Computed values

Crystal  System  Functional  Remark  Result
amorphous In-Ga-Zn oxide (In:Ga:Zn = 2:3:1)  O atom (bonded to 1 In and 2 Ga; 3.04 Å from the defect) at interstitial H (charge -1; as a hydroxyl; nearest metals Ga at 2.6 Å, Ga at 2.6 Å, Ga at 2.8 Å, Ga at 3.4 Å and Zn at 3.4 Å)  HSE06 on r²SCAN geometries  such values missed their lab check; a learned potential made the glass; it may ionize in a larger cell; metals trap two of the electrons, and in HSE06 such forms are almost never as stable as charge +1  ¹⁷O quadrupolar coupling constant C_Q 5.22 MHz
amorphous GaZnO_x (Ga/Zn = 2/1)  O atom (bonded to 2 Ga and 1 Zn; 3.08 Å from the defect) at an O vacancy holding one H (charge +1; as H on metal; the missing O was bonded to 2 Ga and 1 Zn; nearest metals Ga at 1.9 Å, Zn at 2.0 Å, Ga at 2.5 Å, Ga at 2.5 Å and Zn at 3.5 Å)  HSE06 on r²SCAN geometries  such values missed their lab check; a learned potential made the glass; includes a lasting rearrangement of the glass  ¹⁷O quadrupolar coupling constant C_Q 5.75 MHz
amorphous InGaZnO4  O atom (bonded to 1 In, 1 Ga and 2 Zn; 2.88 Å from the defect) at an O vacancy holding one H (charge -1; as H on metal; the missing O was bonded to 3 In and 1 Zn; nearest metals In at 2.1 Å, In at 2.1 Å, In at 2.4 Å, Zn at 2.4 Å and Zn at 3.0 Å)  DFT (r2SCAN)  such values missed their lab check; a learned potential made the glass; it may ionize in a larger cell; metals trap two of the electrons, and in HSE06 such forms are almost never as stable as charge +1  ¹⁷O quadrupolar coupling constant C_Q 3.55 MHz; electric field gradient asymmetry parameter 0.43
amorphous InZnO_x (In/Zn = 2/1)  O atom (bonded to 4 In at 2.06 to 2.34 Å), undefected host, quenched structure no. 7  DFT (r2SCAN)  such values missed their lab check; a learned potential made the glass; the sign means little, as η is near 1  ¹⁷O quadrupolar coupling constant C_Q -2.21 MHz; electric field gradient asymmetry parameter 0.94
amorphous In-Ga oxide (In:Ga = 1:5)  O atom (bonded to 3 Ga at 1.82 to 1.96 Å), defect-free, quenched sample 8  HSE06 on r²SCAN geometries  such values missed their lab check; a learned potential made the glass  ¹⁷O quadrupolar coupling constant C_Q 6.37 MHz
non-crystalline In–Ga–Zn oxide with [In]:[Ga]:[Zn] = 2:1:3  O atom (bonded to 3 In and 1 Zn; 3.80 Å from the defect) at an O vacancy (charge 0; the missing O was bonded to 2 In and 2 Zn; nearest metals In at 1.6 Å, Zn at 1.8 Å, In at 2.3 Å, Zn at 2.5 Å and Zn at 3.4 Å)  LAK on r²SCAN geometries  such values missed their lab check; a learned potential made the glass  ¹⁷O quadrupolar coupling constant C_Q 2.10 MHz
amorphous InGaO_x (In/Ga = 2/1)  O atom (bonded to 3 Ga; 2.92 Å from the defect) at an O vacancy holding one H (charge -1; as H on metal; the missing O was bonded to 2 In and 2 Ga; nearest metals In at 1.9 Å, Ga at 1.9 Å, Ga at 2.1 Å, In at 2.6 Å and Ga at 3.5 Å)  DFT (r2SCAN)  such values missed their lab check; a learned potential made the glass; metals trap two of the electrons, and in HSE06 such forms are almost never as stable as charge +1  ¹⁷O quadrupolar coupling constant C_Q 7.04 MHz; electric field gradient asymmetry parameter 0.38
amorphous GaZnO_x (Ga/Zn = 5/1)  O atom (bonded to 3 Ga; 2.56 Å from the defect) at interstitial H (charge -1; as H on metal; nearest metals Ga at 1.5 Å, Ga at 2.7 Å, Ga at 2.8 Å, Ga at 3.2 Å and Zn at 3.4 Å)  DFT (r2SCAN)  such values missed their lab check; a learned potential made the glass; usually not the lowest form at this charge  ¹⁷O quadrupolar coupling constant C_Q 6.88 MHz; electric field gradient asymmetry parameter 0.26
non-crystalline In–Ga–Zn oxide with [In]:[Ga]:[Zn] = 1:1:2  O atom (bonded to 1 In, 1 Ga and 1 Zn; 3.91 Å from the defect) at an O vacancy with one H 4.8 Å away (charge -1; as H on metal; the missing O was bonded to 1 In and 2 Zn; the metals nearest to the vacant site are In at 1.4 Å, Zn at 2.0 Å, Zn at 2.5 Å, Zn at 3.1 Å and Zn at 3.3 Å)  LAK on r²SCAN geometries  such values missed their lab check; a learned potential made the glass; metals trap two of the electrons, and in HSE06 such forms are almost never as stable as charge +1  ¹⁷O quadrupolar coupling constant C_Q 5.11 MHz
amorphous In-Ga oxide (In:Ga = 1:1)  O atom (bonded to 1 In and 2 Ga; 3.98 Å from the defect) at interstitial H (charge +1; as a hydroxyl; nearest metals In at 2.4 Å, Ga at 2.4 Å, Ga at 2.5 Å, In at 2.6 Å and In at 3.8 Å)  LAK on r²SCAN geometries  such values missed their lab check; a learned potential made the glass  ¹⁷O quadrupolar coupling constant C_Q 4.82 MHz
non-crystalline In–Ga–Zn oxide with [In]:[Ga]:[Zn] = 3:2:1  O atom (bonded to 2 In and 1 Zn; to 2 In and 2 Zn without the defect; 3.17 Å from the defect) at an O vacancy (charge +2; the missing O was bonded to 1 In, 1 Ga and 2 Zn; nearest metals Ga at 2.3 Å, Zn at 2.3 Å, Zn at 2.5 Å, In at 2.6 Å and Zn at 3.1 Å)  DFT (r2SCAN)  such values missed their lab check; a learned potential made the glass  ¹⁷O quadrupolar coupling constant C_Q 5.12 MHz; electric field gradient asymmetry parameter 0.21
amorphous GaZnO_x (Ga/Zn = 1/2)  O atom (bonded to 3 Zn; 3.40 Å from the defect) at an O vacancy holding one H (charge +1; as H on metal; the missing O was bonded to 1 Ga and 3 Zn; nearest metals Ga at 1.9 Å, Zn at 2.0 Å, Zn at 2.5 Å, Zn at 2.6 Å and Zn at 3.5 Å)  LAK on r²SCAN geometries  such values missed their lab check; a learned potential made the glass  ¹⁷O quadrupolar coupling constant C_Q 2.65 MHz